bare WC(0001), ending in W, ordered monolayer of the carboxylic acid C5H10O2 (R-COOH → RCOO* + ½ H2, R = butyl), 4.55 × 10¹⁴ molecules/cm², 1 per cell
functional: rev-vdW-DF2
remark: this kind of calculation missed its lab check; a carboxylate has bent over, and binds through its carbon too
d_SAM (top uncoated-surface atom to top adsorbate atom, excl. H): 6.3 Å

bare GaN(10-10), ordered monolayer of the amine C10H6F17N (R-NH2 → RNH2*, R = 1H,1H,2H,2H-perfluorodecyl), 2.03 molecules per nm², 1 per cell
functional: rev-vdW-DF2
remark: this kind of calculation missed its lab check; protons moved, so the layer isn't quite the equation's product
d_SAM (top uncoated-surface atom to top adsorbate atom, excl. H): 9.0 Å